Simulation summary

[HSE] rhombohedral CsNdS2 (R-3m, rhombohedral), conduction-band electrons: max. power factor/τ (T = 300 K) = 11 ×10¹⁰ W/(m K² s), max. power factor/τ (T = 600 K) = 31 ×10¹⁰ W/(m K² s), max. power factor/τ (T = 900 K) = 54 ×10¹⁰ W/(m K² s)
[r²SCAN with spin–orbit coupling] benitoite-type BaO9Si4, conduction-band electrons: (S²σ/τ)_max at T = 600 K subject to abs(S) ≥ 100 μV/K = 9.3 ×10¹⁰ W/(m K² s), (S²σ/τ)_max at T = 900 K subject to abs(S) ≥ 100 μV/K = 20 ×10¹⁰ W/(m K² s)